First-principles data

When SiH₃Cl (space group Cmc2₁) is calculated with optB86b-vdW, the theoretical density is 1.33 g cm⁻³ and the energy above the lowest-energy combination of other phases is 17 meV/atom.
When Al₃Cl (space group P3m1) is calculated with r2SCAN+rVV10, the theoretical density is 2.48 g cm⁻³, the energy of cohesion is 3.18 eV per atom and the N(EF) is 0.37 per eV per atom.
We ran r²SCAN on AlVO₃ (space group R3̄) and found that its theoretical density is 4.53 g cm⁻³, its energy above the lowest-energy combination of other phases is 29 meV/atom and its energy of cohesion is 6.31 eV per atom.
We ran r²SCAN on Y3Pd4Ge4 (space group Immm) and found that its theoretical density is 7.95 g cm⁻³, its energy above the lowest-energy combination of other phases is -2 meV/atom, its energy of cohesion is 4.98 eV per atom and its N(EF) is 0.56 per eV per atom.
We ran r²SCAN on Li₂HfN₂ (space group R3̄m) and found that its theoretical density is 7.14 g cm⁻³ and its energy of cohesion is 4.81 eV per atom.
When Li2Mn3O(BO3)2 (space group Cc) is calculated with r²SCAN, the theoretical density is 3.52 g cm⁻³, the energy above the lowest-energy combination of other phases is 48 meV/atom and the energy of cohesion is 5.46 eV per atom.
When LiTl₂LuF₆ (space group Fm3̄m) is calculated with r²SCAN, the theoretical density is 7.68 g cm⁻³, the energy above the lowest-energy combination of other phases is 33 meV/atom and the energy of cohesion is 4.63 eV per atom.
Measurements on K2MnCl6 (Fm-3m) find a density of 2.56 g/cm³ (K2PtCl6 type, powder, X-ray density). We ran r2SCAN+U on K2MnCl6 (space group Fm-3m) and found that its theoretical density is 2.51 g cm⁻³.
We ran GGA-PBE on Hf3Ir2Pt13Sn2 (space group P4/mmm) and found that its theoretical density is 18.66 g cm⁻³, its energy above the lowest-energy combination of other phases is 28 meV/atom, its energy of cohesion is 6.36 eV per atom and its N(EF) is 0.44 per eV per atom.
When Hg2BrCl (space group I4mm) is calculated with r2SCAN+rVV10, the theoretical density is 7.55 g cm⁻³, the energy above the lowest-energy combination of other phases is 3 meV/atom and the energy of cohesion is 1.68 eV per atom.
We ran r2SCAN+rVV10 on PbMgGe2O6 (space group R-3) and found that its theoretical density is 6.36 g cm⁻³, its energy above the lowest-energy combination of other phases is 7 meV/atom and its energy of cohesion is 5.05 eV per atom.
When CeMg₈Zn (space group Cm) is calculated with r²SCAN, the theoretical density is 2.95 g cm⁻³, the energy above the lowest-energy combination of other phases is 75 meV/atom, the energy of cohesion is 1.93 eV per atom and the N(EF) is 0.56 per eV per atom.
When Bi₂₅O₂₄Cl₂₇ (space group Cm) is calculated with r2SCAN+rVV10, the theoretical density is 6.11 g cm⁻³, the energy above the lowest-energy combination of other phases is 27 meV/atom and the energy of cohesion is 3.67 eV per atom.
When InCr₂VS₆ (space group R3̄) is calculated with r2SCAN+rVV10, the theoretical density is 4.08 g cm⁻³ and the energy of cohesion is 4.37 eV per atom.
We ran r2SCAN+rVV10 on Tl₂PbCdSe₄ (space group C2) and found that its theoretical density is 8.01 g cm⁻³, its energy above the lowest-energy combination of other phases is 57 meV/atom and its energy of cohesion is 2.97 eV per atom.
We ran r²SCAN on FeGa₃ (space group P4₂/mnm) and found that its theoretical density is 7.08 g cm⁻³, its energy above the lowest-energy combination of other phases is -19 meV/atom and its energy of cohesion is 3.40 eV per atom.
We ran r2SCAN+rVV10 on CaY₂Te₄ (space group R3̄m) and found that its theoretical density is 5.05 g cm⁻³ and its energy of cohesion is 4.69 eV per atom.
We ran r²SCAN on LiSr₃TaO₆ (space group R3̄c) and found that its theoretical density is 5.85 g cm⁻³, its energy above the lowest-energy combination of other phases is -19 meV/atom and its energy of cohesion is 5.99 eV per atom.
Experiment gives NiAl2O4 (cubic, Fd-3m) a density of 4.45 g/cm³ (theoretical density). We ran r2SCAN+U on inverse spinel NiAl₂O₄ (space group Imma) and found that its theoretical density is 4.43 g cm⁻³ and its energy above the lowest-energy combination of other phases is 60 meV/atom.
We ran r²SCAN on AuVS₂ (space group R3̄m) and found that its theoretical density is 6.84 g cm⁻³, its energy above the lowest-energy combination of other phases is 19 meV/atom, its energy of cohesion is 4.32 eV per atom and its N(EF) is 0.15 per eV per atom.
When SrLaCuGaO₅ (space group Cm) is calculated with r²SCAN, the theoretical density is 5.99 g cm⁻³, the energy above the lowest-energy combination of other phases is 10 meV/atom and the energy of cohesion is 5.47 eV per atom.
When Cs₂KAgCl₆ (space group Fm3̄m) is calculated with r²SCAN, the theoretical density is 3.22 g cm⁻³, the energy above the lowest-energy combination of other phases is 62 meV/atom and the energy of cohesion is 2.82 eV per atom.
When Li₂CdPb (space group R3̄m) is calculated with r²SCAN, the theoretical density is 6.97 g cm⁻³, the energy above the lowest-energy combination of other phases is 22 meV/atom, the energy of cohesion is 2.04 eV per atom and the N(EF) is 0.28 per eV per atom.
When Tl3CrS4 (space group I-43m) is calculated with r2SCAN+rVV10, the theoretical density is 6.41 g cm⁻³, the energy above the lowest-energy combination of other phases is 67 meV/atom, the energy of cohesion is 3.41 eV per atom and the N(EF) is 0.18 per eV per atom.
When Ra₂LaBiO₆ (space group R3̄) is calculated with GGA-PBEsol, the theoretical density is 8.61 g cm⁻³.
Experimentally, Bi2Se3 (R-3m) has a density of 7.702 g/cm³ (293 K). We ran rev-vdW-DF2 on rhombohedral Bi₂Se₃ (space group R3̄m) and found that its theoretical density is 7.49 g cm⁻³ and its energy above the lowest-energy combination of other phases is -69 meV/atom.
In experiments on VBr2 (P-3m1), the density is 4.58 g/cm³ (298 K) and the cohesive energy is 3.81 eV per atom (heats of formation). We ran r2SCAN+rVV10 on VBr₂ (space group P3̄m1) and found that its theoretical density is 4.64 g cm⁻³, its energy above the lowest-energy combination of other phases is -181 meV/atom and its energy of cohesion is 3.91 eV per atom.
We ran r²SCAN on GaP₃O₉ (space group P6̄c2) and found that its theoretical density is 2.91 g cm⁻³, its energy above the lowest-energy combination of other phases is 19 meV/atom and its energy of cohesion is 5.23 eV per atom.
When Cs2Ni3Sn5Bi2 (space group P6/mmm) is calculated with r²SCAN, the theoretical density is 6.37 g cm⁻³, the energy above the lowest-energy combination of other phases is 47 meV/atom, the energy of cohesion is 3.26 eV per atom and the N(EF) is 0.57 per eV per atom.
When LiCuI2 (space group P3m1) is calculated with r2SCAN+rVV10, the theoretical density is 4.65 g cm⁻³, the energy above the lowest-energy combination of other phases is 28 meV/atom and the energy of cohesion is 2.91 eV per atom.
When K₂Fe(CO₃)₂ (space group C2/m) is calculated with r2SCAN+U, the theoretical density is 3.14 g cm⁻³ and the energy above the lowest-energy combination of other phases is -7 meV/atom.
When CsCuS₂ (space group Immm) is calculated with r²SCAN, the theoretical density is 3.86 g cm⁻³, the energy above the lowest-energy combination of other phases is 195 meV/atom, the energy of cohesion is 3.19 eV per atom and the N(EF) is 0.96 per eV per atom.